Calculated properties

V2W4O17 in No. 10 | DFT-r2SCAN | rigidity modulus: 39 GPa | modulus of elasticity: 96 GPa
TaNiB (111) surface in No. 63 | DFT-r2SCAN | r2SCAN molecular adsorption energy of CH4: -0.30 eV
AgF3 in C2/c | DFT-r2SCAN | rigidity modulus: 13 GPa | modulus of elasticity: 35 GPa
Hg7SnAs4I6 (110) surface in No. 198 | r2SCAN+rVV10 (remark: perhaps lowered by a distortion) | surface formation energy: 0.41 J/m²